formula	method	electronic density of states near the Fermi level (within about 0.2 eV) [states/eV per atom]	electron spin polarization in an energy window around EF [%]	largest single-site spin moment (m_max) [μB]
χ-WCo₃	DFT (PBE)	0.660	-20.02	0.368